Computed values

Formula; System; Functional; Remark; Binding energy of the oxygen 1s core level from the Fermi energy, calibrated using one experimental line [eV]
W(110)/amorphous Al₂O₃/W(110) with an excess of 6.2 O atoms nm⁻²; "O atom (bonded to 3 Al at 1.75 to 1.83 Å; 3.3 Å into the amorphous Al2O3 from the electrode's outer plane) in a stack"; LAK ΔSCF on r²SCAN geometries; "atoms' shifts narrowly missed their lab check; one small model of the interface; the stack has a lower, rebuilt form; the oxide's binding energies are probably too high"; 532.10